Simulation summary

| Formula | Space group | System | Functional | Remark | Result |
|---|---|---|---|---|---|
| Al$_{3}$NbTi$_{2}$ | P$\bar{3}$m1 | - | PBEsol | - | volume per atom 16.1 A^3/atom |
| Co$_{2}$CuHgS$_{4}$ | P2/m | - | r²SCAN | - | crystal density 6.199 g cm⁻³; average nearest-neighbor distance ⟨d$_{NN}$⟩ 2.228 Å; average distance from Hg to its 2 nearest neighbors 2.407 Å; average distance from Cu to its 2 nearest neighbors 2.202 Å |
| Ba$_{3}$Ge$_{4}$In$_{2}$ | C2/m | - | PET-OMat-S (machine-learned potential) | - | volume per atom 30.2 A^3/atom |
| Po$_{3}$Se | Im$\bar{3}$m | - | PBEsol | doubtful | enthalpy of mixing ΔH$_{mix}$ with respect to pure Pm$\bar{3}$m polonium and Pm$\bar{3}$m selenium 31.72 meV per atom |
| CaCuMg | P4/nmm | (100) slab, 12.7 Å film | SG4 | - | calculated energy band gap 0.00 eV |
| AlCu$_{6}$Ti | Pmm2 | - | PBEsol | - | unit-cell edge length a 4.261 Å; cell parameter along the b axis 5.093 Å; length of lattice vector c 4.501 Å |
| PtRu$_{6}$ | R$\bar{3}$m | (11$\bar{2}$0) slab, 6.7 Å film | PET-OMAD-S (machine-learned potential) | - | surface energy per unit area 2.99 J/m2 |
| AsNSr$_{2}$Zn | P2$_{1}$/m | (100) slab, 19.5 Å film | PBEsol | - | surface energy per unit area 0.62 J/m2 |
| CaCuO2 | P4/mmm | P substituting for O, 1 in 16 | r²SCAN+D3(BJ) | - | energy of substitution 6.10 eV |
| W3ReSe7Te | Pm | P substituting for Se (site 1 of 7), 14.3% P | rVV10 | doubtful: the average over energy may be far from the value at the Fermi level itself, and can even change the other way | N(E) within ~0.4 eV of E$_{F}$ 0.100 states/eV per atom |
| AsNi$_{2}$O$_{6}$Sc | R3 | neutral Vac$_\text{Ni}$ center (site 2 of 2), 40-atom cell | GAM | - | net spin magnetisation per cell 0.000 Bohr magnetons; maximum spin magnetic moment on a single atom 1.421 Bohr magnetons |
| Co$_{2}$Ni$_{4}$Pd$_{3}$ | C2/m | (001) slab, 11.0 Å film | r²SCAN | - | workfunction 4.80 eV |